Q: What does HSE06 on r2SCAN geometries give for an O atom (bonded to 3 Ga; 3.58 Å from the defect) at interstitial H (charge -1; as H on metal; nearest metals Zn at 1.6 Å, Zn at 1.7 Å, In at 3.2 Å, In at 3.4 Å and Zn at 3.4 Å) in InGaZnO4 (amorphous, low density, 5.53 g/cm³) (remark: such values missed their lab check; a learned potential made the glass; usually not the lowest form at this charge)?
A: The quadrupole coupling C_Q of ¹⁷O is 5.82 MHz.

Q: What does HSE06 give for a substitutional aluminum impurity at the silicon site (AlSi) in quartz (silicon dioxide) [No. 154] (global-minimum configuration found for each charge state) (remark: not checked against measurements)?
A: The transition level above valence band (+1/0) is 0.19 eV, the pressure coefficient of the transition level's height above the valence band (+1/0) is -2 meV/GPa and the pressure coefficient of the transition level's depth below the conduction band (+1/0) is 107 meV/GPa.

Q: What does r2SCAN on HSE06 geometries give for a substitutional copper impurity at the aluminum site (CuAl) in corundum (aluminium oxide) (charge -1, spin 1/2, about C1 symmetry, nucleus: O with 4 Al at 1.84 to 2.01 Å, 4.18 Å from the atom with the most spin) (remark: in a test radical the isotropic part was over 25% off the all-electron value)?
A: The isotropic ¹⁷O hyperfine coupling a is -3.33 MHz and the axial ¹⁷O hyperfine coupling b (A∥ = a + 2b) is -1.01 MHz.

Q: What does rev-vdW-DF2 give for the reaction CH3CNC* + O* → CH2CNC* + OH* on the Ru(10-15) surface (remark: this method missed its lab check)?
A: The activation barrier from the separately adsorbed reactants is 1.63 eV.